crystal & space group & method & remark & formation energy [eV atom⁻¹] \\
\hline
AlNaSiTe$_{4}$ & #82 & rSCAN & - & -0.5 \\
B$_{5}$NPSb$_{3}$ & #8 & SevenNet-l3i5 (machine-learned potential) & - & 0.4 \\
calcium vanadium manganese phosphide (CaVMnP$_{2}$) & #119 & RPA@PBEsol & doubtful: it includes the strain energy of another functional's geometry & -0.8 \\
PtS$_{2}$Se$_{2}$W & #8 & r2SCAN+D3(BJ) & - & -0.4 \\
PtAu$_{4}$Cu$_{3}$ intermetallic & #47 & vdW-DF-cx & doubtful: it includes the strain energy of another functional's geometry & 0.0 \\
Pt6InAl & P4/mmm & hybrid DFT (HSE06) & - & -0.7 \\
Na$_{2}$Se$_{4}$SiSr & #121 & hybrid DFT (HSE06) & - & -1.3 \\
yttrium arsenide (Y$_{2}$As) & #129 & DFT (LDA) & - & -1.0 \\
BaC$_{2}$O$_{6}$Pd & #166 & r2SCAN-L & doubtful: it includes the strain energy of another functional's geometry & -1.6 \\
ScAg$_{4}$Sn intermetallic & #216 & DFT (PBEsol) & - & -0.1 \\
NaAu3VTe4 & P-43m & rMS-RPBEl & - & -0.3 \\
scandium silver tin sulfide (ScAgSnS$_{4}$) & #74 & r2SCAN+D3(BJ)-ATM & - & -1.1 \\